{"compound": "m-HfO2", "system": "Mo atom occupying a Hf lattice site (Mo_Hf), charge +1, spin 1/2, about C1 symmetry, nucleus: O with 1 Mo at 2.05 Å and 3 Hf at 2.18 to 2.29 Å, 2.05 Å from the atom with the most spin", "method": "r²SCAN on HSE06 geometries", "oxygen-17 quadrupole coupling constant (QCC) [MHz]": -2.66, "site spin magnetisation (Voronoi-cell integration) [electrons]": 0.017}
{"compound": "alpha-quartz SiO2", "system": "Au atom occupying a Si lattice site (Au_Si), charge 0, spin 1/2, about C1 symmetry, nucleus: O with 1 Si at 1.61 Å and 1 Au at 1.92 Å, part of the defect, 2.64 Å from the atom with the most spin", "method": "r²SCAN on HSE06 geometries", "oxygen-17 quadrupole coupling constant (QCC) [MHz]": -8.24, "site spin magnetisation (Voronoi-cell integration) [electrons]": 0.010}
{"compound": "β-Ga2O3", "space_group": "C2/m", "system": "vacancy of Ga, charge +1, spin 1, on the Ga site with 4 O at a mean 1.84 Å, about C1 symmetry, nucleus: O with 1 O at 1.31 Å and 1 Ga at 1.99 Å, 5.6 Å from the atom with the most spin", "method": "r²SCAN on HSE06 geometries", "remark": "a lower, rearranged state exists; the state is in doubt", "oxygen-17 quadrupole coupling constant (QCC) [MHz]": -13.7, "site spin magnetisation (Voronoi-cell integration) [electrons]": 0.388}
{"compound": "α-Al2O3", "system": "Sb atom occupying an Al lattice site (Sb_Al), charge -1, spin 1/2, about C3 symmetry, nucleus: O with 3 Al at 1.81 to 1.92 Å and 1 Sb at 2.08 Å, 2.08 Å from the atom with the most spin, mean of 3 alike", "method": "r²SCAN on HSE06 geometries", "oxygen-17 quadrupole coupling constant (QCC) [MHz]": -2.08, "site spin magnetisation (Voronoi-cell integration) [electrons]": 0.026}